DFT results

Al2Cu2Pd2TiHf (space group P-4m2) | PBEsol | bulk modulus B: 161 GPa
Nb2Cd3O8 (space group C2/m) | MACE-MPA-0 (machine-learned potential) | bulk modulus B: 83 GPa
Al5InP6 (space group C222) | PBEsol | bulk modulus B: 83 GPa
Ru4TiY3 (space group P4/mmm) | PBEsol | bulk modulus B: 143 GPa
Al3Ru4Mo (space group P4/mmm) | HSE06 | bulk modulus B: 255 GPa
In6ZrAl (space group P4/mmm) | PET-MAD-S 1.6 (machine-learned potential) | bulk modulus B: 62 GPa
Ti2HfScC4 (space group P2/m) | PBEsol | bulk modulus B: 233 GPa
MgGeTe2 (space group R-3m) | PBEsol | bulk modulus B: 53 GPa
MgCaSrAsSb (space group Cmc2_1) | PBEsol | bulk modulus B: 40 GPa
MgZnAl (space group I4mm) | HSE12s | bulk modulus B: 60 GPa
Al3Hf6C2N (space group C2/m) | PBEsol | bulk modulus B: 144 GPa
Ga2SbTe4 (space group I4/m) | PET-OMAD-S (machine-learned potential) | bulk modulus B: 21 GPa
GaHg3La4 (space group R-3m) | PBEsol | bulk modulus B: 57 GPa
LiSrAs (space group P-6m2) | HISS+SOC | bulk modulus B: 42 GPa
MgCd3SeSTe2 (space group Pm) | PET-MAD-S 1.6 (machine-learned potential) | bulk modulus B: 44 GPa
PtNbTi2 (space group Fm-3m) | PBEsol | bulk modulus B: 187 GPa
PbHf4SiAs6 (space group I-42m) | PET-OMat-S (machine-learned potential) | bulk modulus B: 106 GPa
Cu2NaK3As2 (space group Pm) | PBEsol | bulk modulus B: 24 GPa
Tl2Ag2S3Se (space group C2) | PBEsol | bulk modulus B: 55 GPa
CsLiS (space group P4/nmm) | PBEsol | bulk modulus B: 22 GPa
GaAlO2Cl2 (space group Pmm2) | SevenNet-l3i5+D3(BJ) (machine-learned potential) | bulk modulus B: 43 GPa
Al4Ga3As7 (space group R3m) | PBEsol | bulk modulus B: 71 GPa
Al3Ni4Hf (space group P4/mmm) | PET-OMat-S (machine-learned potential) | bulk modulus B: 157 GPa
ZrSc2In2 (space group I4/mmm) | SevenNet-l3i5 (machine-learned potential) (remark: doubtful: the cell is unstable against strain in DFT) | bulk modulus B: 57 GPa